According to PBEsol, Ba₂Cu₂CoO₂S₂ (I4/mmm, No. 139) (under 9 GPa pressure) has a (V − V_0)/V_0 of -8.243 %. According to BEEF-vdW, Au₃Ag₂In (P6̄m2, No. 187) (+2.25% [112̄0]/[0001] shear strain) has a density of states within about 0.2 eV of the Fermi energy of 0.292 states/eV per atom, a strain energy per atom of 0.708 meV atom⁻¹ and a shear stress σ_s of 0.466 GPa.